compound  symmetry  method  remark  mixing energy relative to HfSHBr and HfTeHBr in the R3m structure [meV atom⁻¹]
Hf$_{4}$Te$_{3}$SH$_{4}$Br$_{4}$  R3m, rhombohedral  rev-vdW-DF2  -  3.075
Hf$_{4}$TeS$_{3}$H$_{4}$Br$_{4}$  R3m, rhombohedral  LDA  doubtful: it includes the strain energy of another functional's geometry  4.063